| Formula | Case | Theory | Remark | Result |
|---|---|---|---|---|
| an N dangling bond (backed by two Si) with added F near the interface of Si3N4 on the polar faces of GaN | 1.8 Å into the amorphous Si3N4 from interface 2, the N face, (000-1), of GaN against Si3N4 | TASK | one site in one model; a metastable level in HSE06; the glass itself may hold the carrier; a lower structure may be missing; a nearby site is lower; a lower state of another sort isn't counted; the carrier is trapped on other atoms nearby; the same calculation in HSE06 missed its lab check | energy of the +1/0 transition level relative to the valence-band edge of GaN 0.57 eV |
| an N vacancy near the interface of Al2SiO5 on GaN(0001) | 0.8 Å into the GaN from interface 2, the N face, (000-1), of GaN against Al2SiO5 | HSE06 | one site in one model; a metastable level; includes a wider rearrangement of the stack; this method missed its lab check | energy of the +3/+2 transition level relative to the valence-band edge of GaN 0.80 eV; energy of the +2/+1 transition level relative to the valence-band edge of GaN 0.70 eV |
| Fe_Ga near the SiO₂/GaN polar-face interfaces | in the GaN, 3.2 Å away from interface 1 with SiO₂, gallium face (0001) | HISS | one site in one model; one charge is only metastable | energy of the +1/0 transition level relative to the valence-band edge of GaN -0.16 eV |